{"compound": "(20-21)-oriented hexagonal Hf2Ta2Al3 surface", "space_group": "No. 191", "method": "r²SCAN", "surface energy σ [J/m^2]": 2.26}
{"compound": "triclinic BiZrO4", "space_group": "No. 2", "method": "r²SCAN+D4", "average volume per atom [Å³/atom]": 13.1}
{"compound": "zircon-type HoCrO4", "method": "r²SCAN+rVV10", "remark": "4f levels left out", "calculated band gap [eV]": 0.00}
{"compound": "B2 NiGa", "space_group": "Pm-3m", "system": "(110) surface", "method": "RPA, on RPBE's structures", "RPA adsorption energy of H [eV]": -0.02, "RPA adsorption energy of CO [eV]": -0.61, "E_ads(H) − E_ads(CO) (RPA) [eV]": 0.58}
{"compound": "orthorhombic HgCdTeS", "space_group": "No. 24", "method": "r²SCAN+rVV10", "ρ [g cm⁻³]": 6.62, "energy relative to the most stable decomposition products [meV/atom]": 78, "cohesive energy (E_coh) [eV atom⁻¹]": 2.31}
{"compound": "Sr2Cu3Ge5", "space_group": "Ibam", "system": "(021) surface", "method": "r²SCAN", "E_vac − E_F [eV]": 3.80}
{"compound": "(112)-oriented tetragonal SnGe3 surface", "space_group": "No. 115", "method": "r²SCAN+rVV10", "surface energy σ [J/m^2]": 1.07}
{"compound": "(010)-oriented orthorhombic HfPd5 surface", "space_group": "No. 65", "method": "r²SCAN+rVV10", "surface energy σ [J/m^2]": 1.79}
{"compound": "tetragonal Sc22Ge20C", "space_group": "No. 107", "system": "spin-unpolarized", "method": "r²SCAN", "average volume per atom [Å³/atom]": 18.9}
{"compound": "cubic CaAcZn2", "space_group": "No. 225", "method": "r²SCAN", "net magnetization [μB/atom]": 0.00}
{"compound": "triclinic Sr11LaFe6Mo6O36", "space_group": "No. 1", "method": "r²SCAN+U", "G [GPa]": 61, "tensile modulus [GPa]": 163}
{"compound": "scheelite-type LuPO4", "method": "HSE06 (on a learned potential's structures, which DFT didn't relax again where its forces were small, with any size correction from that potential's own relaxations, and in HSE06's lattice)", "HSE06-calculated migration energy E_m for 3D diffusion of H_i [eV]": 0.519}
{"compound": "cubic CuInAl4S8", "space_group": "No. 216", "method": "r²SCAN", "bulk elastic modulus [GPa]": 92}
{"compound": "tetragonal Fe4Al3", "space_group": "No. 139", "method": "r²SCAN", "G [GPa]": 74, "tensile modulus [GPa]": 190}
{"compound": "cubic SrCaTiNbO6", "space_group": "No. 216", "method": "r²SCAN+rVV10", "G [GPa]": 101, "tensile modulus [GPa]": 256}
{"compound": "monoclinic Sc5HfN5", "space_group": "No. 12", "method": "r²SCAN+rVV10", "average volume per atom [Å³/atom]": 12.4}
{"compound": "rhombohedral La2BiTe", "space_group": "No. 166", "method": "r²SCAN", "bulk elastic modulus [GPa]": 54}
{"compound": "InAlO2", "space_group": "Pbca", "system": "(102) surface", "method": "r²SCAN", "remark": "perhaps lowered by a distortion", "surface energy σ [J/m^2]": 0.74}
{"compound": "Ti8O13", "space_group": "R-3", "method": "r²SCAN+rVV10", "ρ [g cm⁻³]": 4.11, "energy relative to the most stable decomposition products [meV/atom]": 51, "cohesive energy (E_coh) [eV atom⁻¹]": 6.87}
{"compound": "monoclinic Ca2BiGaO6", "space_group": "No. 14", "system": "element: O", "method": "r²SCAN", "surface V_O formation energy [eV]": -0.10}
{"compound": "orthorhombic ScNiRh", "space_group": "No. 74", "method": "r²SCAN", "net magnetization [μB/atom]": 0.00}
{"compound": "cubic TaMn", "space_group": "No. 221", "method": "r²SCAN", "ρ [g cm⁻³]": 13.87, "energy relative to the most stable decomposition products [meV/atom]": -50, "cohesive energy (E_coh) [eV atom⁻¹]": 5.72, "Fermi-level density of states [per eV per atom]": 0.22}
{"compound": "(311)-oriented cubic CaAl2O4 surface", "space_group": "No. 227", "method": "r²SCAN+rVV10", "remark": "perhaps lowered by a distortion", "surface energy σ [J/m^2]": 1.16}
{"compound": "(001)-oriented tetragonal Ca4Sb2S surface", "space_group": "No. 122", "method": "r²SCAN+rVV10", "remark": "perhaps lowered by a distortion", "surface energy σ [J/m^2]": 0.79}
{"compound": "orthorhombic YZn3", "space_group": "No. 62", "method": "r²SCAN", "ρ [g cm⁻³]": 6.56, "energy relative to the most stable decomposition products [meV/atom]": -4, "cohesive energy (E_coh) [eV atom⁻¹]": 2.54, "Fermi-level density of states [per eV per atom]": 0.42}
{"compound": "tetragonal Pb4CrSn11Te16", "space_group": "No. 139", "method": "r²SCAN+rVV10", "largest atom-resolved magnetic moment [μB]": 3.94, "magnetic polarization J [T]": 0.05, "absolute DOS spin polarization at E_F [%]": 96, "lowest energy among non-FM spin configurations, referenced to FM [meV per magnetic atom]": 6}
{"compound": "ThMgPb", "space_group": "I4/mmm", "system": "(110) surface", "method": "r²SCAN", "E_vac − E_F [eV]": 3.61}
{"compound": "orthorhombic Au2Sn3", "space_group": "No. 62", "method": "r²SCAN+rVV10", "elongation of the equilibrium crystal shape": 1.08, "flatness of the equilibrium crystal shape": 1.07, "fraction of the Wulff shape covered by the predominant {hkl} family [%]": 20, "area-averaged γ of the equilibrium crystal shape (ECS) [J/m^2]": 0.89, "E_form (5 nm NP) [eV atom⁻¹]": 0.040, "sphericity (Wulff construction)": 0.97}
{"compound": "orthorhombic K2CuTaSe4", "space_group": "No. 70", "method": "r²SCAN", "bulk elastic modulus [GPa]": 20}
{"compound": "Fe4CoIn2", "space_group": "R-3m", "method": "r²SCAN", "bulk elastic modulus [GPa]": 131}
{"compound": "tetragonal CdGa2SnAs4", "space_group": "No. 121", "method": "r²SCAN", "bulk elastic modulus [GPa]": 63}
{"compound": "tetragonal CsPt4Ge4", "space_group": "No. 87", "method": "r²SCAN", "net magnetization [μB/atom]": 0.00}